First-principles data

strontium scandate (Fd-3m, #227) was studied in MACE-MPA-0 (machine-learned potential), where its formation enthalpy equals -3.46 eV/atom.
Within HSEsol, W2IrCo (P4/mmm, #123) is found to have an elastic modulus C13 of 224.4 GPa, an elastic modulus C33 of 610.4 GPa, an elastic modulus C44 of 225.1 GPa, an isotropic Poisson ratio (VRH) of 0.270, a vL (polycrystal) of 5.709 km/s and a transverse sound velocity vt of the polycrystalline aggregate of 3.206 km/s.